DFT results

Within rev-vdW-DF2, CH3NHCH2 on the Al/Co-terminated (110) surface of CoAl (remark: this method missed its lab check) is found to have a ΔE_f (vs. CH4(g), NH3(g), H2(g)) of 1.17 eV.
SiH3OH* dissociation to SiH3* + OH* over the Ru/Si-terminated CsCl-type RuSi(110) slab was studied in optB88-vdW//rev-vdW-DF2 (remark: not checked against measurements), where its reaction energy relative to isolated adsorbed species, without coadsorbate interactions equals 0.46 eV.
Bis(diethylamino)silane adsorbed on methylated amorphous SiO2 as a model for SiOCH, with 2.8 Si–CH3 nm⁻² and 1.4 OH nm⁻² (1.45 nm² cell) was studied in r²SCAN+rVV10 (remark: one patch of a glass that a learned potential made; the slab may have a lower form), where its Δμ per cell on adsorption (positive for positive end outward) equals 0.19 e Å, its zero-point energy correction to the adsorption energy equals 0.06 eV and its harmonic entropy change of adsorption, ΔS_ads(250 °C, 1 bar) equals -220 J/(mol K).
The 21 Ga atoms in amorphous oxide with a metal composition of In:Ga:Zn = 1:3:6 (defect-free, quenched sample 1) was studied in r2SCAN (remark: not checked against measurements; a learned potential made the glass), where its SD over atoms of the Ga 1s chemical shift (initial state) equals 0.25 eV, its lowest Ga 1s binding energy relative to the mean over Ga atoms (initial state) equals -0.49 eV and its maximum initial-state Ga 1s binding-energy shift relative to the mean over these atoms equals 0.51 eV.